First-principles data

| formula | symmetry | functional | self-consistent magnetic anisotropy field (PBEsol) [T] | magnetic hardness parameter κ (self-consistent PBEsol) | self-consistent PBEsol upper limit of the energy product (BH)_max [kJ/m³] | PBEsol-calculated μ_0M_s [T] |
|---|---|---|---|---|---|---|
| Fe3 Pd2 Pt1 | Cmmm | GGA-PBEsol | 5.60 | 1.41 | 393 | 1.41 |
| Fe2 Mn1 O6 Tc1 | R3 | GGA-PBEsol | 7.00 | 4.01 | 10 | 0.22 |
| Fe1 Ga1 Ir1 | Pnma | GGA-PBEsol | 10.3 | 2.48 | 139 | 0.83 |